DFT results

According to r2SCAN with HSE06 band edges, a substitutional H impurity at the O site (H_O) in cubic O₃Sc₂ (Ia3̄) (remark: this method missed its lab check) has a highest stable charge of 1 e and a lowest stable charge of -1 e.

At the r2SCAN+rVV10 level, 3-atom gold cluster on the (100) surface of copper (lowest heaped or upright form) shows a shortest Au-Au distance within the cluster of 2.62 Å, a shortest distance to a surface Cu atom of 2.53 Å, a net Bader charge on the cluster of -0.77 e, a net Hirshfeld spin moment on the cluster of 0.0 μB and an adhesion energy against the free cluster frozen in this shape (positive if bound) of 6.65 eV.

At the HSE06 level, migration of the Ru interstitial in 4H-CSi (path: the lowest for long-range travel within one plane, charge 0) (remark: a rival form or path lies close; not checked against measurements) shows a migration volume (positive if pressure raises the barrier) of 4.2 Å³, a slope of the migration barrier with tensile biaxial strain in the (001) plane of -290 meV/%, a slope of the migration barrier with tensile strain under uniaxial stress along [100] (minimum over orientations) of -205 meV/% and a slope of the migration barrier with tensile strain under uniaxial stress along [100] (maximum over orientations) of 35 meV/%.

At the r2SCAN+rVV10 level, one Au atom on free-standing monolayer 1H-WS2 with two S vacancies, one in each face and as close as they can be (remark: this method missed its lab check) shows a binding energy (at its deepest site, against the free atom, positive if bound) of 2.85 eV, an energy relative to the free atom (at the transition state for passing through) of 1.16 eV, an energy relative to bulk Au (at its deepest site) of 0.96 eV, an energy relative to bulk Au (at the transition state for passing through) of 4.97 eV, an energy relative to an adatom on the pristine sheet (at its deepest site) of -1.89 eV and an energy relative to an adatom on the pristine sheet (at the transition state for passing through) of 2.12 eV.

At the transition-state theory with Eckart tunneling on ωB97M-V//ωB97X-D3(BJ) level, the gas-phase reaction HfI4 + SiH(OSiH3)3 → HfHI3 + SiI(OSiH3)3 (second reactant: a molecular model of a hydride; surface modeled: silica) (remark: not checked against measurements; another of the model's groups binds in the highest saddle, which may lie too low) shows a log10 of the reaction probability per collision (100 °C, high-pressure limit) of -14.9, a log10 of the reaction probability per collision (200 °C, high-pressure limit) of -13.1, a log10 of the reaction probability per collision (300 °C, high-pressure limit) of -12.0 and a log10 of the reaction probability per collision (400 °C, high-pressure limit) of -11.2.

According to PBEsol + non-self-consistent spin-orbit coupling on rescaled r2SCAN geometries, a freestanding 0.62-nm-diameter nanowire oriented along the [100] direction of Mo (Im3̄m) (6 atoms per repeat, 300 K, current along the wire) (remark: not checked against measurements; very sensitive to the Fermi level) has a ballistic conductance of 3.60 G₀, a ballistic conductance per cross-sectional area of 0.950 ×10¹⁵ S/m², a ratio to the bulk's ballistic conductance per area of 0.733 and a ratio to the bulk's conductivity (at the same constant relaxation time) of 0.375.

According to ωB97X-D3(BJ), gaseous MoClBr3 (name: tribromochloromolybdenum) has a Hirshfeld charge on the Mo atom of 0.52 e, a Hirshfeld charge on the Cl atom of -0.15 e, a Hirshfeld charge on each Br atom of -0.12 e, a Hirshfeld spin population on the Mo atom of 1.54, a Hirshfeld spin population on the Cl atom of 0.11 and a Hirshfeld spin population on each Br atom of 0.12.

According to RPBE ΔSCF on r2SCAN+rVV10 geometries, a surface Ni atom (bonded to 6 Al and 3 Ni, and to S of the adsorbate; 0.1 Å below the adsorbate-free surface's top heavy atom) beside intact adsorbed SO2 on clean NiAl(110) (coverage 1.08 per nm²) (remark: its lab check passed, but had no case like this) has a core-level Ni 2p3/2 binding energy (from the Fermi level, calibrated to one measured line) of 853.01 eV and a core-level Ni 2p3/2 binding-energy shift (relative to the substrate's own line) of 0.14 eV.

At the HISS level, interstitial H near the interface of Si3N4 on the polar faces of GaN (0.9 Å into the amorphous Si3N4 from interface 2, the N face, (000-1), of GaN against Si3N4, bonded to 1 N at charge +1, bonded to 1 Si at charge -1) (remark: one site in one model; the same calculation in HSE06 missed its lab check) shows a transition level above valence band of GaN (+1/-1) of 3.47 eV.

At the ωB97X-D3(BJ) level, gaseous La(iPrCp) (name: (isopropylcyclopentadienyl)lanthanum) (remark: a ground state's spin is unsure) shows a shortest La-C distance (center to ligand) of 2.719 Å and a longest La-C distance (center to ligand) of 2.750 Å.

According to ωB97M-V//ωB97X-D3(BJ), the encounter complex of Co(CO)₂(NO) and SiH₂Cl₂ en route to the oxidative-addition product CoH(SiHCl₂)(CO)₂(NO) in the gas phase (singlet) (remark: not checked against measurements; spin-contaminated) has an enthalpy at 298 K relative to the separated reactants of -43.7 kJ/mol.

According to PBEsol, Si₂Ti (Fddd) (C54 structure, axes b < a < c, in compression along [010], other stresses relaxed) has a true compressive stress (at 12% compressive strain) of 47.7 GPa.